First-principles data

1. (11-20)-oriented RbLaS2 surface [R-3m, no. 166], d_slab = 6.4 Å: DFT-PBEsol conduction band minimum below the vacuum level 2.11 eV
2. (110)-oriented Cd2OTe surface [I-42d, no. 122], d_slab = 8.2 Å: DFT (LDA) conduction band minimum below the vacuum level 4.91 eV
3. BaBF5 [Pmn21], (100) surface, 5.0 Å film: PBEsol+D3 conduction band minimum below the vacuum level 1.08 eV
4. (010)-oriented Ag2HgGeS3Se surface [Cm, no. 8], d_slab = 4.0 Å: HISS+SOC conduction band minimum below the vacuum level 3.63 eV